Calculated properties

Co4Al3Si in R3, #146, applied [1-100]–[0001] shear of +1.8% by DFT-PBEsol => density of states within about 0.2 eV of the Fermi level 0.830 states/eV per atom, energy relative to the unstrained cell 1.102 meV/atom, shear stress 1.722 GPa
In2B2Sb3As in P3m1, #156 by SCAN => density of states within about 0.2 eV of the Fermi level 0.178 states/eV per atom
Y4SnBiS2 in P2/m by LDA (VWN) => density of states within about 0.2 eV of the Fermi level 0.387 states/eV per atom
Hf3B2 in P4/mbm, #127, constrained to the Ta3B2 lattice by AM05 => density of states within about 0.2 eV of the Fermi level 0.787 states/eV per atom
AgAuNiSb in P3m1, #156 by r2SCAN-L => density of states within about 0.2 eV of the Fermi level 0.472 states/eV per atom, mean Fermi velocity 5.626 10⁵ m/s
Ba2NiPtRu2Ge4 in P-4m2, #115, +2.25% (001) biaxial strain by DFT-PBEsol => density of states within about 0.2 eV of the Fermi level 0.502 states/eV per atom, mean in-plane stress, positive in tension 2.312 GPa
Ba3Mg3In2Ga in P-62m, #189, +3% (11-20) biaxial strain by HSE03 => density of states within about 0.2 eV of the Fermi level 0.824 states/eV per atom, mean in-plane stress, positive in tension 1.199 GPa
Ta (tantalum) in Im-3m, #229 by WC => density of states within about 0.2 eV of the Fermi level 1.335 states/eV per atom, mean Fermi velocity 6.066 10⁵ m/s
Y5Cu4Ga in P4/mmm, +2.4% uniaxial strain along [001] by DFT-PBEsol => density of states within about 0.2 eV of the Fermi level 0.644 states/eV per atom, uniaxial stress, positive in tension 2.296 GPa
ScRe5 in C2/m, #12 by MGGAC => density of states within about 0.2 eV of the Fermi level 0.742 states/eV per atom
Mg4In3Ga in P4/mmm by MS1 => density of states within about 0.2 eV of the Fermi level 0.352 states/eV per atom
Nb6Mg3Ag in Amm2, #38 by vdW-DF2 => density of states within about 0.2 eV of the Fermi level 0.744 states/eV per atom
Ba2IrHgN in P4/mmm, #123 by DFT (LDA) => density of states within about 0.2 eV of the Fermi level 0.475 states/eV per atom, shear modulus (Hill average) 32.75 GPa, Young's modulus (Hill average) 85.71 GPa, elastic constant C11 111.8 GPa, elastic constant C12 23.84 GPa, elastic constant C13 38.16 GPa
Ti2Rh in I4/mmm, #139 by revTPSS => density of states within about 0.2 eV of the Fermi level 0.462 states/eV per atom, mean Fermi velocity 4.140 10⁵ m/s
alpha-TiCr2, pressurized to 16 GPa by optB88-vdW => density of states within about 0.2 eV of the Fermi level 0.549 states/eV per atom
CaCo5 in P6/mmm, #191, applied [11-20]–[1-100] shear of +1.2% by DFT-PBEsol => density of states within about 0.2 eV of the Fermi level 1.510 states/eV per atom, spin polarisation near the Fermi level -82.09 %, largest spin moment on one atom 1.642 μB, energy relative to the unstrained cell 0.292 meV/atom, shear stress 0.610 GPa